First-principles data

Q: What does DFT (r2SCAN) give for a vacancy of Ga in wurtzite GaN (space group P63mc) (in its lowest form at each charge) (remark: the spin is unsure; not checked against measurements)?
A: The relaxation volume (charge +1, Fermi level at the valence band top) is 5.9 Å³, the relaxation volume (charge +1, Fermi level at the conduction band bottom) is 11.6 Å³, the slope of the formation energy with tensile biaxial strain in the (001) plane (charge +1, Fermi level at the valence band top) is -131 meV/% and the slope of the formation energy with tensile strain under uniaxial stress along [100] (charge +1, Fermi level at the valence band top) is -44 meV/%.

Q: What does DFT (PBEsol) give for the palladium interstitial in β-Ga₂O₃ (space group C2/m, monoclinic) (in the lowest form on its migration path) (remark: not checked against measurements)?
A: The relaxation volume (charge 0) is 17.4 Å³.

Task: estimate the DD-r2SCAN result for an aluminum–oxygen divacancy in θ-Al₂O₃ (in its lowest form at each charge) (remark: not checked against measurements).
Answer: relaxation volume (charge 0) -3.4 Å³

Task: estimate the DFT (r2SCAN) result for the oxygen interstitial in RhSi (space group P2₁3, cubic).
Answer: relaxation volume (216-site supercell) 13.6 Å³, distance from the defect atom to the nearest Si atom 1.72 Å and Bader charge of the O defect atom -1.59 e